DFT results

a (001)-oriented Nb2NiGe2 surface (space group C2/m, #12) (8.2 Å thin film) was studied in vdW-DF3-opt1 (remark: doubtful: it includes the strain energy of another functional's geometry), where its surface energy equals 2.09 J/m².
a (10-11)-oriented D019 Ti3Sn surface (10.3 Å thin film) was studied in r2SCAN+SOC, where its surface energy equals 1.98 J/m².
a (110)-oriented Ga-III surface (space group I4/mmm, #139) (18.0 Å thin film) was studied in MACE-MPA-0 (machine-learned potential), where its surface energy equals 0.51 J/m². Experimentally, Ga (Cmce) has a mean surface energy of 0.77 J/m² (293 K).
a (110)-oriented Ir2ZnAl surface (space group Fm-3m, #225) (8.5 Å thin film) was studied in HISS+SOC (remark: doubtful: it includes the strain energy of another functional's geometry), where its surface energy equals 2.52 J/m².
a (101)-oriented Sr8Ag surface (space group I4/mmm, #139) (8.4 Å thin film) was studied in MACE-MPA-0 (machine-learned potential), where its surface energy equals 0.24 J/m².
a (110)-oriented Ru2NiAl3 surface (space group P4/mmm, #123) (8.4 Å thin film) was studied in PET-OMat-S (machine-learned potential), where its surface energy equals 1.95 J/m².
Within r2SCAN+SOC, a (010)-oriented Mg3HfTi2N6 surface (space group C2/m, #12) (9.2 Å thin film) (remark: doubtful: it includes the strain energy of another functional's geometry) is found to have a surface energy of 2.52 J/m².
a (10-10)-oriented Zr2Ni4GaSb surface (space group P-3m1, #164) (10.7 Å thin film) was studied in HSE06 (remark: doubtful: it includes the strain energy of another functional's geometry), where its surface energy equals 2.28 J/m².
Within LDA, a (001)-oriented BaAg2GeS4 surface (space group I222, #23) (4.0 Å thin film) (remark: doubtful: it includes the strain energy of another functional's geometry) is found to have a surface energy of 0.50 J/m².
Within PBEsol, a (101)-oriented Y2ScCu3 surface (space group P4/mmm, #123) (6.4 Å thin film) is found to have a surface energy of 1.53 J/m².
Within HSE12, a (010)-oriented La3In2Ga2 surface (space group C2/m, #12) (4.1 Å thin film) (remark: doubtful: it includes the strain energy of another functional's geometry) is found to have a surface energy of 0.98 J/m².
Within HSE06, a (100)-oriented LaAu6 surface (space group C2/c, #15) (7.7 Å thin film) (remark: doubtful: it includes the strain energy of another functional's geometry) is found to have a surface energy of 0.93 J/m².
a (010)-oriented Pt2B surface (space group Pnnm, #58) (8.4 Å thin film) was studied in PET-OMat-S (machine-learned potential), where its surface energy equals 1.76 J/m².
a (001)-oriented YNi4Sn6 surface (space group I-42m, #121) (13.9 Å thin film) was studied in PET-OMat-S (machine-learned potential), where its surface energy equals 0.59 J/m².
a (010)-oriented CaNb2O6 surface (space group C2/m, #12) (5.7 Å thin film) was studied in r2SCAN, where its surface energy equals 1.04 J/m².
Within HISS, the (11-20) surface of Hg3ZnTe4 (space group R3m) (11.3 Å film) (remark: doubtful: it includes the strain energy of another functional's geometry) is found to have a surface energy of 0.18 J/m².
Within LDA, a (001)-oriented VNiGe surface (space group P2_1/m, #11) (20.1 Å thin film) (remark: doubtful: it includes the strain energy of another functional's geometry) is found to have a surface energy of 3.06 J/m².
Within PBEsol+D3(BJ), a (010)-oriented Ba2ZnNAs surface (space group P2_1/m, #11) (8.3 Å thin film) (remark: doubtful: it includes the strain energy of another functional's geometry) is found to have a surface energy of 1.19 J/m².
Within optB88-vdW, a (110)-oriented Mg8La surface (space group I4/mmm, #139) (13.6 Å thin film) (remark: doubtful: it includes the strain energy of another functional's geometry) is found to have a surface energy of 0.68 J/m².
Within PBEsol, a (010)-oriented Hf2CoSn surface (space group P2_1/m, #11) (5.4 Å thin film) is found to have a surface energy of 1.87 J/m².
Within PBEsol, a (110)-oriented BaAg2SiSe2Te2 surface (space group Fmm2, #42) (3.6 Å thin film) is found to have a surface energy of 0.25 J/m².
a (010)-oriented ScHf2NiCu2Al3 surface (space group Amm2, #38) (22.3 Å thin film) was studied in PBEsol, where its surface energy equals 2.29 J/m².
a (100)-oriented GeSc2Te4 surface (space group I-4m2, #119) (14.6 Å thin film) was studied in PET-OMat-S (machine-learned potential), where its surface energy equals 0.20 J/m².
a (101)-oriented SrRuPF surface (space group P4/nmm, #129) (14.5 Å thin film) was studied in LDA (remark: doubtful: it includes the strain energy of another functional's geometry), where its surface energy equals 1.37 J/m².
a (001)-oriented ordered Zr0.5Ti0.5O2 surface (space group P2_1, #4) (15.3 Å thin film) was studied in PET-OMat-S (machine-learned potential), where its surface energy equals 2.11 J/m².
Within PBEsol, a (10-10)-oriented Y3Pd2Zn surface (space group P-3m1, #164) (12.8 Å thin film) is found to have a surface energy of 1.22 J/m².
The (001) surface of Ba2NbN3 (space group C2/c) (19.7 Å film) was studied in HSE06, where its surface energy equals 0.67 J/m².
Within HSE06, the (001) surface of Mg2YGa4 (space group C2/c) (5.7 Å film) (remark: doubtful: it includes the strain energy of another functional's geometry) is found to have a surface energy of 0.88 J/m².
a (100)-oriented Ga8Al3 surface (space group C2/m, #12) (8.5 Å thin film) was studied in r2SCAN+SOC (remark: doubtful: it includes the strain energy of another functional's geometry), where its surface energy equals 0.53 J/m².
Within r2SCAN, the (101) surface of Ca3La4 (space group I4/mmm) (11.1 Å film) is found to have a surface energy of 0.70 J/m².
Within MACE-MPA-0 (machine-learned potential), a (110)-oriented IrCo2Al surface (space group P4/mmm, #123) (3.7 Å thin film) is found to have a surface energy of 2.17 J/m².
Within MACE-MPA-0 (machine-learned potential), a (110)-oriented Pt4NiAg surface (space group P4/mmm, #123) (5.8 Å thin film) is found to have a surface energy of 1.73 J/m².